Computed values

| crystal | symmetry | theory | abs(CQ) for Pd [MHz] | highest Pd NQR frequency [MHz] |
|---|---|---|---|---|
| BaPdBi3 | Pmn21 | r2SCAN+rVV10 | 35.4 | 10.6 |